* BaMg2Au2Sn2 in R-3m: DFT-r2SCAN abs. cross section per particle volume (small sphere in water, 400–700 nm) 11 μm²/μm³, abs. cross section per particle volume (small sphere in water, 700–1350 nm) 7.1 μm²/μm³
* Ta2WTe6 in C2/m: r2SCAN+rVV10 abs. cross section per particle volume (small sphere in water, 400–700 nm) 9.8 μm²/μm³, abs. cross section per particle volume (small sphere in water, 700–1350 nm) 5.4 μm²/μm³